First-principles data

formula; symmetry; case; theory; remark; result
O4SZn2; P2/c, no. 13; -; MACE-MPA-0+D3(BJ) (machine-learned potential); -; lowest optical phonon at the zone centre (negative if imaginary) 17.07 cm⁻¹
PtSTe3Ti; -; two-dimensional structure, isotropic in-plane strain of +1.5%; r2SCAN+rVV10; doubtful; work function 4.51 eV
InNiSb2; P-4m2; -; SevenNet-l3i5 (machine-learned potential); -; "elastic constant C11 77.20 GPa; elastic constant C12 42.24 GPa; elastic constant C13 40.56 GPa; elastic constant C33 42.35 GPa; elastic constant C44 6.36 GPa"
ordered Zr0.75Ti0.25N; Pmmm, no. 47; -; DFT (LDA); -; calculated band gap 0.00 eV
Sc2FeBiO6; R3; -; SevenNet-0 (machine-learned potential); without LO-TO splitting; highest zone-center phonon 609 cm-1
TaCrN2; Pmm2; -; DFT-PBE; -; formation energy -0.72 eV/atom
AlBiFe2O6; R3; at 3 GPa; DFT-PBE; -; volume 11.1 Å³/atom
C2SiTi; P3m1, no. 156; -; SevenNet-0 (machine-learned potential); without LO-TO splitting; highest zone-center phonon 807 cm-1